1. amorphous InGaZnO4 (a-InGaZnO4), O atom (bonded to 1 In, 1 Ga and 1 Zn; 2.69 Å from the defect) at interstitial H (charge +1; as a hydroxyl; nearest metals Ga at 2.6 Å, In at 2.6 Å, Zn at 2.6 Å, Zn at 2.9 Å and Ga at 3.2 Å): LAK on r²SCAN geometries (remark: such values missed their lab check; a learned potential made the glass; includes a lasting rearrangement of the glass; the sign means little, as η is near 1) ¹⁷O quadrupole coupling constant (C_Q) 4.18 MHz